First-principles data

[HSE06-D3(BJ)//r2SCAN+rVV10] α-cristobalite SiO2(101) with single silanols (one OH per surface Si) at 4.9 per nm², reaction O-VO(OiPr)2* + H → O-VO(OiPr)* + iPrOH (ligand's removal by a hydrogen atom; following O-H* + VO(OiPr)3 → O-VO(OiPr)2* + iPrOH; the grafted V is bonded to one O of the surface), 1.63 nm² cell (remark: not checked against measurements): E_a (relative to the adsorbed state) = 0.29 eV, TS energy vs. separated reactants = 0.27 eV, E_b,rev referenced to the adsorbed products = 2.76 eV, overall barrier height, largest energy difference between any state and a later, higher one, counting desorption = 1.10 eV